With rev-vdW-DF2, we obtain for a bilayer of GaSe-type Ga2SSe (Se-Ga-Ga-S from the bottom) on SnS2 in AbC AbbA stacking (atomic planes listed from the bottom, A/B/C for anions, layers strained to share one in-plane unit cell) (remark: not checked against measurements) an electrostatic potential step (vacuum above minus below) of -136.2 mV, an interlayer shear mode of rigid layers of 17.6 cm-1 and an interlayer breathing mode of rigid layers of 29.0 cm-1.
With rev-vdW-DF2, we obtain for a SnSSe (S-Sn-Se from the bottom) on ZrSe2 bilayer with both layers on AbC sites (atomic planes listed from the bottom, A/B/C for anions, layers strained to share one in-plane unit cell) (remark: not checked against measurements) an electrostatic potential step (vacuum above minus below) of 192.1 mV, an interlayer shear mode of rigid layers of 19.5 cm-1 and an interlayer breathing mode of rigid layers of 32.2 cm-1.
Calculations on a HfSSe (Se-Hf-S from the bottom) on SnS2 bilayer with the top layer displaced halfway from the AbC AcB toward the AbC BaC stacking (atomic planes listed from the bottom, A/B/C for anions, layers strained to share one in-plane unit cell) with rev-vdW-DF2 (remark: not checked against measurements) yield an electrostatic potential step (vacuum above minus below) of 51.1 mV.
Calculations on a bilayer of ZrSSe (Se-Zr-S from the bottom) on PtSe2 in AbC AbC stacking (sites lettered from the bottom, anions in capitals, strained to a common lattice) with optB86b-vdW (remark: not checked against measurements) yield an electrostatic potential step (vacuum above minus below) of -3.1 mV, an interlayer shear mode of rigid layers of 21.3 cm-1 and an interlayer breathing mode of rigid layers of 31.2 cm-1.